{"compound": "HgZn4Te5", "space_group": "I-4m2", "system": "(100) surface, 4.4 Å film", "method": "hybrid DFT (HSE06)", "valence band maximum below the vacuum level [eV]": 5.62}
{"compound": "Cd4ZnSe2Te3", "space_group": "Imm2", "system": "(010) surface, 8.8 Å film", "method": "sX-LDA", "valence band maximum below the vacuum level [eV]": 5.93}
{"compound": "LaTaO4", "space_group": "I41/a", "system": "(101) surface, 9.7 Å film", "method": "DFT (r2SCAN)", "valence band maximum below the vacuum level [eV]": 5.49}
{"compound": "ZrSeHI", "space_group": "R3m", "system": "sheet, 1 layer", "method": "HLE16", "remark": "doubtful", "valence band maximum below the vacuum level [eV]": 6.05}